DFT results

[Boltzmann equation in r2SCAN+rVV10] Ba3Sn2 (P43212): relative coherence contribution to the lattice thermal conductivity at 300 K (BTE, r2SCAN) = 16.61 %, κL anisotropy (max/min) at 300 K from the r²SCAN phonon BTE = 1.04, minimum over directions of the lattice thermal conductivity κl at 300 K from r2SCAN Boltzmann transport = 0.82 W/m-K, average frequency-normalised phonon linewidth at 300 K (Boltzmann transport, r2SCAN) = 1.88 %, directionally averaged lattice thermal conductivity κL at 300 K from the r2SCAN phonon BTE = 0.84 W/m-K
[Boltzmann equation in r2SCAN] BaBe2N2 (I4/mcm): relative coherence contribution to the lattice thermal conductivity at 300 K (BTE, r2SCAN) = 1.89 %, κL,max/κL,min (r2SCAN, 300 K) = 3.15, lattice thermal conductivity along the least conductive direction at 300 K (r2SCAN) = 5.43 W/m-K, mode-averaged phonon linewidth normalized by frequency at 300 K with the r2SCAN meta-GGA = 1.6 %, directionally averaged lattice thermal conductivity κL at 300 K from the r2SCAN phonon BTE = 13.22 W/m-K